Simulation summary

[PET-OMAD-S (machine-learned potential)] TaWN2 in P3m1: cell volume per atom = 12.2 Å^3/atom
[SevenNet-0 (machine-learned potential)] SnSiO4 in P2: formation enthalpy = -2.07 eV per atom
[LDA] TiLi8O6 in P6_3cm, neutral interstitial F, 30-atom simulation cell: total magnetic moment per cell = 1 μB, maximum atom-resolved spin moment = 0.468 μB
[PBE] TiHfSi2, (010)-oriented film, ≈10-Å-thick layer with the outermost Hf substituted by Zr, indices in the ordered crystal's lattice basis: average nearest-neighbor distance ⟨dNN⟩ = 2.522 Å, thickness d from the bottommost to the topmost atom = 9.332 Å, minimum distance d_min from a substitution site to any atom in the rest of the slab = 2.593 Å
[r²SCAN] GaIn5P6 in P-4m2, neutral Ga-on-In antisite defect (site 3 of 3), 24-atom simulation cell, with respect to the elemental phases (remark: doubtful: it includes the strain energy of another functional's geometry): ΔEf = -0.24 eV
[r2SCAN+D3(BJ)] MoTiS4 in Cm: N(E) within ~0.4 eV of EF = 0.276 states/eV per atom
[r2SCAN+rVV10] WCoCuAl in P4mm, (110) surface, 3.9 Å film: work function φ = 4.48 eV
[LDA] CaGe2 in P-3m1, substitutional Na impurity at the Ca site, 1 out of 9 (remark: doubtful): substitution energy E_sub = 1.10 eV